r²SCAN+rVV10 gives an adsorbed rhenium cluster of 4 atoms on clean TaC(100) (lowest-energy flat-lying configuration) a r_min(Re-Re) within the cluster of 2.43 Å, a shortest interatomic distance to C in the surface of 1.99 Å, a q_B(cluster) of -0.11 e, a cluster-projected net spin moment, Hirshfeld scheme of 2.8 μB and an adhesion energy relative to the free cluster frozen in its supported geometry (positive = bound) of 13.91 eV.
r²SCAN+rVV10 predicts that the Re_5 cluster on the clean wurtzite ZnO(101̄0) surface (lowest-energy flat-lying configuration) (remark: the flat form isn't level) has a r_min(Re-Re) within the cluster of 2.25 Å, a shortest interatomic distance to O in the surface of 1.95 Å, a q_B(cluster) of 0.87 e, a cluster-projected net spin moment, Hirshfeld scheme of 2.9 μB and an adhesion energy relative to the free cluster frozen in its supported geometry (positive = bound) of 8.90 eV.
PBEsol gives Re5 cluster on Rh(111) (lowest-energy flat-lying configuration) a r_min(Re-Re) within the cluster of 2.43 Å, a shortest interatomic distance to Rh in the surface of 2.46 Å, a q_B(cluster) of 1.11 e, a cluster-projected net spin moment, Hirshfeld scheme of 0.0 μB and an adhesion energy relative to the free cluster frozen in its supported geometry (positive = bound) of 18.52 eV.
r²SCAN+rVV10 predicts that a 4-atom Re cluster on Cu(100) (lowest flat-lying form) has a r_min(Re-Re) within the cluster of 2.34 Å, a shortest interatomic distance to Cu in the surface of 2.59 Å, a q_B(cluster) of 0.11 e, a cluster-projected net spin moment, Hirshfeld scheme of 0.0 μB and an adhesion energy relative to the free cluster frozen in its supported geometry (positive = bound) of 11.48 eV.